Y4GeAs2S (P2/m) was studied in DFT-r2SCAN, where its rigidity modulus equals 53.5 GPa, its Young's modulus E equals 131 GPa, its Poisson's coefficient ν equals 0.23, its mass density equals 5.25 g/cm^3, its bulk modulus of elasticity equals 79.5 GPa and its Ranganathan–Ostoja-Starzewski anisotropy index equals 0.51.
Ag2SnSe3 (Fdd2) was studied in r2SCAN+rVV10, where its rigidity modulus equals 10.3 GPa, its Young's modulus E equals 28.4 GPa, its Poisson's coefficient ν equals 0.38, its mass density equals 6.02 g/cm^3, its bulk modulus of elasticity equals 39.7 GPa and its Ranganathan–Ostoja-Starzewski anisotropy index equals 2.1. In experiments on Ag2SnSe3 (cubic), the density is 7.02 g/cm³ (synthesized at 6.5 GPa and 1000 C).
La5YMg6 (#65) was studied in DFT-r2SCAN, where its rigidity modulus equals 20.7 GPa, its Young's modulus E equals 51.9 GPa, its Poisson's coefficient ν equals 0.25, its mass density equals 4.16 g/cm^3, its bulk modulus of elasticity equals 35.2 GPa and its Ranganathan–Ostoja-Starzewski anisotropy index equals 2.9.
KCa(NH2)3 (#14) was studied in DFT-r2SCAN, where its rigidity modulus equals 10.5 GPa, its Young's modulus E equals 26.4 GPa, its Poisson's coefficient ν equals 0.26, its mass density equals 1.75 g/cm^3, its bulk modulus of elasticity equals 15.4 GPa and its Ranganathan–Ostoja-Starzewski anisotropy index equals 1.4. As measured, KCa(NH2)3 (P21/c) has a density of 1.7 g/cm³ (single crystal, measured density).